Within r2SCAN meta-GGA, the (101) facet of barium lanthanum palladium oxide (BaLa2PdO5) (space group P4/mbm) is found to have a valence band maximum below the vacuum level of 3.84 eV.
ErBi2O4I(001) (space group P4/mmm) was studied in r2SCAN+rVV10 (remark: 4f levels left out), where its valence band maximum below the vacuum level equals 6.76 eV.
Within r2SCAN+rVV10, Sr2ZnSbP(010) (space group Cmc21) is found to have a valence band maximum below the vacuum level of 2.85 eV.
Within r2SCAN meta-GGA, the (100) surface of PtSnS (space group P213) is found to have a valence band maximum below the vacuum level of 5.29 eV.